## tetragonal Ba₄AgAl in P4/mmm, no. 123
r²SCAN+rVV10 results
net magnetic moment μ: 0.0 Bohr magnetons per atom

## tetragonal Cs₂BaCu₂F₇ in I4/mmm, no. 139
DFT (r2SCAN) results
net magnetic moment μ: 0.0 Bohr magnetons per atom

## tetragonal FeZn₄ in I4/m, no. 87
DFT (r2SCAN) results
net magnetic moment μ: 0.0 Bohr magnetons per atom

## monoclinic Ta₄V₂C₃S₃ in C2/c, no. 15
DFT (r2SCAN) results
net magnetic moment μ: 0.0 Bohr magnetons per atom

## orthorhombic FrAg₄Cl₇ in Immm, no. 71
r²SCAN+rVV10 results
net magnetic moment μ: 0.1 Bohr magnetons per atom

## Li6CeU2N6 in P-3
DFT (r2SCAN) results
net magnetic moment μ: 0.3 Bohr magnetons per atom

## tetragonal MnFe₂Co in I4/mmm, no. 139
DFT (r2SCAN) results
net magnetic moment μ: 0.7 Bohr magnetons per atom

## BiNi2ScO6 in R3
r²SCAN+U results
net magnetic moment μ: 0.0 Bohr magnetons per atom

## cubic La₆Sn₂N in Fm-3m, no. 225
DFT (r2SCAN) results
net magnetic moment μ: 0.0 Bohr magnetons per atom

## tetragonal Gd₂ReO₅ in I4/m, no. 87
DFT (r2SCAN) results
net magnetic moment μ: 0.0 Bohr magnetons per atom

## CrPt6In in P4/mmm
DFT (r2SCAN) results
net magnetic moment μ: 0.4 Bohr magnetons per atom

## tetragonal BaFeAsO in P4/nmm, no. 129
DFT (r2SCAN) results
net magnetic moment μ: 0.1 Bohr magnetons per atom

## orthorhombic LaPu₂N₄ in Cmc2₁, no. 36
DFT (r2SCAN) results
net magnetic moment μ: 1.0 Bohr magnetons per atom

## orthorhombic VRh₄Zn₃ in Pmmm, no. 47
DFT (r2SCAN) results
net magnetic moment μ: 0.0 Bohr magnetons per atom

## triclinic TlAg₂MnCl₆ in P1, no. 1
r²SCAN+U+rVV10 results
net magnetic moment μ: 0.4 Bohr magnetons per atom

## NaSc4F12 in I4/mmm
DFT (r2SCAN) results
net magnetic moment μ: 0.1 Bohr magnetons per atom

## tetragonal Sr₂Ti₂Sb₂OF₂ in I4/mmm, no. 139
DFT (r2SCAN) results
net magnetic moment μ: 0.0 Bohr magnetons per atom

## BaInCrF6 in P3m1
r²SCAN+U results
net magnetic moment μ: 0.3 Bohr magnetons per atom

## monoclinic Ca₂PuO₅ in C2/c, no. 15
DFT (r2SCAN) results
net magnetic moment μ: 0.0 Bohr magnetons per atom

## monoclinic Y₂CuSn in P2₁/m, no. 11
DFT (r2SCAN) results
net magnetic moment μ: 0.2 Bohr magnetons per atom

## hexagonal Zr₂Mn₃Sn in P6₃/mmc, no. 194
DFT (r2SCAN) results
net magnetic moment μ: 0.0 Bohr magnetons per atom

## monoclinic Na₃BiCr₂S₆ in C2/m, no. 12
DFT (r2SCAN) results
net magnetic moment μ: 0.5 Bohr magnetons per atom

## tetragonal Sr₂CoO₂Cl₂ in I4/mmm, no. 139
r²SCAN+U results
net magnetic moment μ: 0.0 Bohr magnetons per atom

## orthorhombic RbMnAsO in Pmc2₁, no. 26
DFT (r2SCAN) results
net magnetic moment μ: 0.0 Bohr magnetons per atom

## trigonal VMo₂CoP₄ in P-3m1, no. 164
DFT (r2SCAN) results
net magnetic moment μ: 0.0 Bohr magnetons per atom

## Ce4C4Br3 in P-1
DFT (r2SCAN) results
net magnetic moment μ: 0.0 Bohr magnetons per atom

## orthorhombic GdY₂PdPt₂In₃ in Amm2, no. 38
DFT (r2SCAN) results
net magnetic moment μ: 0.0 Bohr magnetons per atom

## tetragonal CsRbFeF₆ in I-4m2, no. 119
r²SCAN+U results
net magnetic moment μ: 0.4 Bohr magnetons per atom

## cubic Rh₂MnAl in Fm-3m, no. 225
DFT (r2SCAN) results
net magnetic moment μ: 0.0 Bohr magnetons per atom

## Cs2Ag2Ni(SCN)6·2H2O in P21/c
r²SCAN+rVV10 results
net magnetic moment μ: 0.1 Bohr magnetons per atom

## Y3Si in Pnma
DFT (r2SCAN) results
net magnetic moment μ: 0.3 Bohr magnetons per atom

## AcNiRhO6 in P312
r²SCAN+U results
net magnetic moment μ: 0.0 Bohr magnetons per atom